{"formula": "ordered W0.5Mo0.5O3", "case": "two-dimensional (2D) nanosheet, both in-plane lattice constants changed by +1.6%", "xc": "DFT (PBE)", "strain-induced change in total energy [meV/atom]": 4.481, "mean in-plane 2D stress (positive = tensile) [N/m]": 2.698}
{"formula": "Mg3SSeTe", "sg": "Imm2", "xc": "DFT (PBE)", "E_form [eV atom⁻¹]": -1.2}
{"formula": "ordered In0.25Ga0.75N", "sg": "P3m1", "case": "uniaxially strained by -1% along [0001]", "xc": "PET-OMat-S (machine-learned potential)", "strain-induced change in total energy [meV/atom]": 1.115, "σ (uniaxial, tension positive) [GPa]": -2.813}
{"formula": "Ti-Ni-Al compound Ti2NiAl5", "sg": "P2", "xc": "MACE-MPA-0 (machine-learned potential)", "volume [Å3/atom]": 15}
{"formula": "Gd3Ag4Ge", "sg": "I4/mcm", "xc": "PBE+U", "volume [Å3/atom]": 24}
{"formula": "Y4Sb2Se3", "sg": "P-43m", "case": "on the lattice of Y4Sb2Te3", "xc": "r2SCAN meta-GGA", "theoretical E_g [eV]": 0.6}
{"formula": "ordered Hf0.25Ti0.75O2", "sg": "Immm", "case": "under uniaxial strain of +1.5% in the [010] direction, other dimensions fixed", "xc": "GFN1-xTB (tight binding)", "remark": "doubtful", "conduction-band effective mass [m₀]": 2.02}
{"formula": "TiSnSe4", "sg": "Imma", "case": "-0.75% biaxial strain in the (001) plane", "xc": "PET-MAD-S 1.6 (machine-learned potential)", "strain-induced change in total energy [meV/atom]": 0.606, "⟨σ_∥⟩ (tension positive) [GPa]": -0.516}